Calculated properties

Crystal  Symmetry  System  Functional  Remark  Result
amorphous InGaO_x (In/Ga = 2/1)  -  O atom (bonded to 2 In and 1 Ga; 3.91 Å from the defect) at an O vacancy holding one H (charge -1; as H on metal; the missing O was bonded to 2 In and 1 Ga; nearest metals Ga at 1.8 Å, In at 2.0 Å, In at 2.4 Å, In at 3.4 Å and In at 3.5 Å)  r²SCAN  not checked against measurements; a learned potential made the glass; it may ionize in a larger cell; metals trap two of the electrons, and in HSE06 such forms are almost never as stable as charge +1; includes a lasting rearrangement of the glass; without the cell's charged background, about 0.2 eV higher per unit of positive charge; with the core hole its sign may differ  initial-state O 1s binding-energy shift (relative to its element's mean in the defect-free film) -0.07 eV; initial-state O 1s binding-energy shift (relative to the same atom without the defect) 0.02 eV
reaction AlH3(N(CH3)3)* → AlH2(N(CH3)3)* + H* on Al-terminated Al3Ta(110) precovered with 7.2 Br per nm²  -  1.4 nm² cell  rev-vdW-DF2  this method missed its lab check on clean surfaces' barriers; the layer has a lower arrangement that the search missed; the surface itself rearranges; may include a further rebuilding of the surface  energy of the transition state relative to the gas-phase reactant -0.35 eV
HfZrO4  Pc  Ta on Hf's site next to Y on Zr's site, polar orthorhombic phase, Hf and Zr in alternate (001) planes, charge 0, atom: Y with 8 O at 2.19 to 3.05 Å, part of the defect  r²SCAN  -  Bader charge of Y (ground state) 2.25 e
InAlP2 (P-4m2) with Be on 6.25% of the In sites (6.8×10²⁰ cm⁻³)  -  ordered alloy, periodic array of neutral dopants, at the undoped r2SCAN lattice, no spin-orbit coupling  TASK on r2SCAN geometries  not checked against measurements  band velocity relative to the undoped band's (corrected for the array's band folding, at the Fermi surface) 0.99; spectral weight kept by the unfolded band (at the Fermi surface) 97 %; share of the band on Be (at the Fermi surface) 0.7 %; share of the band on the replaced atom before doping (at the Fermi surface) 1.0 %
W_Hf near the interface of monolayer WS2 capped with amorphous HfO2  -  2.8 Å into the amorphous HfO2 from interface 1, at a site bonded to 6 O  HSE06+D3(BJ)  one site in one model  net spin moment (charge state +1) 1 μB; length of the W atom's shortest bond, to O (charge state +1) 1.770 Å; intrinsic atomic orbital (IAO) charge of the W atom (charge state +1) 1.79 e; largest Hirshfeld spin of one atom, on W (charge state +1) 0.74 μB
layered hexagonal (held flat) ZnO with Mn on 8.33% of the cation sites  -  stress-free, one quasi-random Zn44Mn4O48 cell  r2SCAN+rVV10  -  mean Bader charge of Zn 1.31 e; mean Bader charge of Mn 1.47 e; mean Bader charge of O -1.32 e
non-crystalline SiO2 with 4.1 surface OH per nm²  -  reaction O-H* + O-SiI3* → (O)2SiI2* + HI (later ligand exchange; following O-H* + SiI4 → O-SiI3* + HI; the grafted Si is bonded to one O of the surface), 1.45 nm² cell  transition-state theory on r2SCAN+rVV10  this method missed its lab check on barriers; one patch of a glass that a learned potential made  log10 of the rate constant of crossing the barrier in s⁻¹ (100 °C) -5.3; log10 of the rate constant of crossing the barrier in s⁻¹ (200 °C) -1.7; log10 of the rate constant of crossing the barrier in s⁻¹ (300 °C) 0.6; log10 of the rate constant of crossing the barrier in s⁻¹ (400 °C) 2.2
zinc-blende SiGe  F-43m, #216  Mn_Si, an ordered alloy, charge +1, spin 1, about Td symmetry, nucleus: Si with 4 Ge at 2.40 Å, 5.55 Å from the atom with the most spin, mean of 6 alike  PBEsol on HSE06 geometries  may be spin-contaminated  net spin on the atom (in its Voronoi cell) -0.002 electrons